Simulation summary

monoclinic AlAs₂Ga₂Sb (Cm, monoclinic), under biaxial strain of +2% in the (001) plane | DFT-PBEsol | average electron effective mass 0.03 m_e
rhombohedral C₇Si₆Ti (R3m, rhombohedral), +0.75% [0001] uniaxial strain | rSCAN | average electron effective mass 1.01 m_e
monoclinic Ag₂GeIn₂S₆ (Cc, monoclinic), sheared by +2.25% between the [010] and [001] axes | DFT (LDA) | average electron effective mass 0.16 m_e
4H-silicon carbide (P6₃mc, hexagonal), under biaxial strain of -1% in the (11-20) plane | DFT-PBE | average electron effective mass 0.35 m_e; vs experiment: unstrained SiC (4H, P63mc): electron mass 0.36 m_e (300 K)